We ran rMS-RPBEl on Nb3Hg (space group Pm-3n) and found that its density of states within about 0.2 eV of the Fermi level is 1.566 states/eV per atom.
When Ga2NAs (space group P3m1) is calculated with hybrid DFT (HSE06), the density of states within about 0.2 eV of the Fermi level is 0.093 states/eV per atom.